Computed values

a-InGaZnO4 (cooling rate 3 K/ps), Zn atom (bonded to 4 O at 1.86 to 2.10 Å), no defects, quench #8 by HSE06 on r2SCAN geometries (remark: such values missed their lab check; a learned potential made the glass) => ⁶⁷Zn NMR quadrupolar coupling parameter C_Q -32.1 MHz
amorphous indium-zinc oxide (1:3 In:Zn), Zn atom (bonded to 4 O; to 5 O without the defect; 3.37 Å from the defect) at an O vacancy holding two H (charge 0; as two H on metals; the missing O was bonded to 3 In and 1 Zn; nearest metals In at 2.1 Å, Zn at 2.1 Å, In at 2.2 Å, In at 2.6 Å and Zn at 2.9 Å) by HSE06 on r2SCAN geometries (remark: such values missed their lab check; a learned potential made the glass) => ⁶⁷Zn NMR quadrupolar coupling parameter C_Q 18.5 MHz
amorphous In-Ga-Zn oxide (In:Ga:Zn = 2:2:1), Zn atom (bonded to 5 O at 1.89 to 2.22 Å), defect-free, quenched sample 6 by HSE06 on r2SCAN geometries (remark: such values missed their lab check; a learned potential made the glass; the sign means little, as η is near 1) => ⁶⁷Zn NMR quadrupolar coupling parameter C_Q -32.7 MHz
amorphous indium-zinc oxide (1:1 In:Zn), Zn atom (with a share of the trapped electrons; neighbours O at 2.00, 2.03 and 2.24 Å; nearest metal Zn at 2.64 Å; 1.71 Å from the defect) at an O vacancy (charge 0; the missing O was bonded to 1 In and 3 Zn; nearest metals Zn at 1.5 Å, Zn at 1.7 Å, Zn at 1.7 Å, Zn at 2.7 Å and In at 3.0 Å) by LAK on r2SCAN geometries (remark: such values missed their lab check; a learned potential made the glass; it may ionize in a larger cell; includes a lasting rearrangement of the glass) => ⁶⁷Zn NMR quadrupolar coupling parameter C_Q 24.0 MHz, electric field gradient asymmetry parameter 0.63
amorphous indium gallium zinc oxide with an atomic ratio of In:Ga:Zn = 1:1:4, Zn atom (bonded to 4 O at 1.92 to 2.06 Å), no defects, quench #4 by LAK on r2SCAN geometries (remark: such values missed their lab check; a learned potential made the glass) => ⁶⁷Zn NMR quadrupolar coupling parameter C_Q -19.6 MHz
amorphous In-Ga-Zn oxide (In:Ga:Zn = 3:1:1), Zn atom (bonded to 4 O at 1.88 to 2.09 Å), defect-free, quenched sample 1 by r2SCAN with semicore states (remark: such values missed their lab check; a learned potential made the glass) => ⁶⁷Zn NMR quadrupolar coupling parameter C_Q 20.9 MHz
amorphous indium gallium zinc oxide with an atomic ratio of In:Ga:Zn = 5:1:6, Zn atom (bonded to 4 O; 3.47 Å from the defect) at an O vacancy (charge 0; the missing O was bonded to 1 In, 1 Ga and 2 Zn; nearest metals Ga at 1.5 Å, In at 2.0 Å, Zn at 2.1 Å, Zn at 2.8 Å and Zn at 2.9 Å) by HSE06 on r2SCAN geometries (remark: such values missed their lab check; a learned potential made the glass) => ⁶⁷Zn NMR quadrupolar coupling parameter C_Q -16.6 MHz
amorphous indium gallium zinc oxide with an atomic ratio of In:Ga:Zn = 4:2:3, Zn atom (bonded to 3 O; to 4 O without the defect; 2.30 Å from the defect) at an O vacancy (charge 0; the missing O was bonded to 1 In, 1 Ga and 1 Zn; nearest metals Ga at 1.5 Å, In at 1.7 Å, Zn at 2.3 Å, In at 3.2 Å and Zn at 3.4 Å) by LAK on r2SCAN geometries (remark: such values missed their lab check; a learned potential made the glass) => ⁶⁷Zn NMR quadrupolar coupling parameter C_Q 49.4 MHz
amorphous indium gallium zinc oxide with an atomic ratio of In:Ga:Zn = 1:1:2, Zn atom (bonded to 4 O at 1.97 to 2.16 Å), no defects, quench #2 by LAK on r2SCAN geometries (remark: such values missed their lab check; a learned potential made the glass) => ⁶⁷Zn NMR quadrupolar coupling parameter C_Q 20.0 MHz
amorphous In-Zn oxide (In:Zn = 1:2), Zn atom (bonded to 4 O at 1.96 to 2.00 Å) (the highest in coupling of 3 such), defect-free, quenched sample 1 by LAK on r2SCAN geometries (remark: such values missed their lab check; a learned potential made the glass) => ⁶⁷Zn NMR quadrupolar coupling parameter C_Q 23.2 MHz
amorphous gallium-zinc oxide (1:2 Ga:Zn), Zn atom (bonded to 4 O at 1.93 to 2.01 Å), no defects, quench #2 by r²SCAN (remark: such values missed their lab check; a learned potential made the glass) => ⁶⁷Zn NMR quadrupolar coupling parameter C_Q 26.4 MHz, electric field gradient asymmetry parameter 0.28
amorphous indium gallium zinc oxide with an atomic ratio of In:Ga:Zn = 1:3:6, Zn atom (bonded to 4 O; 3.31 Å from the defect) at interstitial H (charge -1; as a hydroxyl; nearest metals Zn at 2.5 Å, Ga at 2.5 Å, In at 2.6 Å, Zn at 2.6 Å and Zn at 2.9 Å) by HSE06 on r2SCAN geometries (remark: such values missed their lab check; a learned potential made the glass; metals trap two of the electrons, and in HSE06 such forms are almost never as stable as charge +1; includes a lasting rearrangement of the glass) => ⁶⁷Zn NMR quadrupolar coupling parameter C_Q 32.5 MHz
amorphous indium gallium zinc oxide with an atomic ratio of In:Ga:Zn = 5:1:3, Zn atom (bonded to 5 O; 3.11 Å from the defect) at interstitial H (charge +1; as a hydroxyl; nearest metals Zn at 2.3 Å, Zn at 2.6 Å, In at 2.6 Å, In at 2.6 Å and Ga at 2.8 Å) by HSE06 on r2SCAN geometries (remark: such values missed their lab check; a learned potential made the glass) => ⁶⁷Zn NMR quadrupolar coupling parameter C_Q 17.8 MHz
amorphous indium gallium zinc oxide with an atomic ratio of In:Ga:Zn = 2:3:1, Zn atom (with a share of the trapped electrons; neighbours O at 2.01, 2.03 and 2.05 Å; nearest metal In at 2.70 Å; 3.5 Å from the defect) at interstitial H (charge -1; as a hydroxyl; nearest metals Ga at 2.3 Å, Ga at 2.4 Å, Ga at 2.5 Å, In at 2.5 Å and In at 2.8 Å) by r²SCAN (remark: such values missed their lab check; a learned potential made the glass; it may ionize in a larger cell; metals trap two of the electrons, and in HSE06 such forms are almost never as stable as charge +1) => ⁶⁷Zn NMR quadrupolar coupling parameter C_Q 13.7 MHz, electric field gradient asymmetry parameter 0.24
amorphous gallium-zinc oxide (1:5 Ga:Zn), Zn atom (bonded to 3 O; 2.81 Å from the defect) at an O vacancy (charge 0; the missing O was bonded to 1 Ga and 2 Zn; nearest metals Ga at 1.6 Å, Zn at 1.7 Å, Zn at 2.4 Å, Zn at 2.8 Å and Zn at 2.8 Å) by HSE06 on r2SCAN geometries (remark: such values missed their lab check; a learned potential made the glass) => ⁶⁷Zn NMR quadrupolar coupling parameter C_Q 50.0 MHz
amorphous indium gallium zinc oxide with an atomic ratio of In:Ga:Zn = 2:1:1, Zn atom (bonded to 4 O; 3.21 Å from the defect) at an O vacancy (charge 0; the missing O was bonded to 1 In and 2 Ga; nearest metals Ga at 1.6 Å, Ga at 1.6 Å, In at 2.1 Å, Zn at 3.2 Å and In at 3.2 Å) by r²SCAN (remark: such values missed their lab check; a learned potential made the glass; the sign means little, as η is near 1) => ⁶⁷Zn NMR quadrupolar coupling parameter C_Q -26.1 MHz, electric field gradient asymmetry parameter 0.95
amorphous indium gallium zinc oxide with an atomic ratio of In:Ga:Zn = 1:3:2, Zn atom (bonded to 4 O at 1.94 to 2.11 Å), no defects, quench #2 by LAK on r2SCAN geometries (remark: such values missed their lab check; a learned potential made the glass) => ⁶⁷Zn NMR quadrupolar coupling parameter C_Q 22.3 MHz
amorphous gallium-zinc oxide (1:1 Ga:Zn), Zn atom (bonded to 4 O; 3.68 Å from the defect) at interstitial H (charge +1; as a hydroxyl; nearest metals Ga at 2.4 Å, Ga at 2.5 Å, Ga at 2.5 Å, Zn at 2.6 Å and Zn at 2.7 Å) by r²SCAN (remark: such values missed their lab check; a learned potential made the glass) => ⁶⁷Zn NMR quadrupolar coupling parameter C_Q -16.6 MHz, electric field gradient asymmetry parameter 0.86
amorphous indium-zinc oxide (1:5 In:Zn), Zn atom (bonded to 4 O; 2.95 Å from the defect) at an O vacancy holding two H (charge +2; as one H on metal and a hydroxyl; the missing O was bonded to 3 In; nearest metals In at 2.1 Å, In at 2.2 Å, In at 2.9 Å, Zn at 3.5 Å and In at 3.6 Å) by HSE06 on r2SCAN geometries (remark: such values missed their lab check; a learned potential made the glass) => ⁶⁷Zn NMR quadrupolar coupling parameter C_Q 33.0 MHz
amorphous In-Ga-Zn oxide (In:Ga:Zn = 1:2:1), Zn atom (bonded to 4 O at 1.90 to 2.02 Å), defect-free, quenched sample 4 by LAK on r2SCAN geometries (remark: such values missed their lab check; a learned potential made the glass) => ⁶⁷Zn NMR quadrupolar coupling parameter C_Q 19.6 MHz
amorphous In-Ga-Zn oxide (In:Ga:Zn = 3:1:2), Zn atom (bonded to 4 O; 2.07 Å from the defect) at an O vacancy (charge 0; the missing O was bonded to 1 In, 2 Ga and 1 Zn; nearest metals In at 1.7 Å, Ga at 2.0 Å, Zn at 2.1 Å, Ga at 2.2 Å and In at 3.7 Å) by HSE06 on r2SCAN geometries (remark: such values missed their lab check; a learned potential made the glass; it may ionize in a larger cell) => ⁶⁷Zn NMR quadrupolar coupling parameter C_Q -26.9 MHz